Simulation summary

| compound | system | method | remark | harmonic wavenumber [cm-1] |
|---|---|---|---|---|
| amorphous SiO₂ surface with 4.1 OH groups per nm² | band of the symmetric Si-O stretch of O bonded to C and Si (mixed with the symmetric Si-O stretch of O bonded to two Si; one mode per cell) at the reacting site after the step O-H* + SiPh(OMe)3 → O-SiPh(OMe)2* + MeOH, A_cell = 1.5 nm² | r2SCAN+rVV10 | such values missed their lab check in r2SCAN+rVV10; one small patch, and a learned potential made the glass; the product may have lower forms | 785 |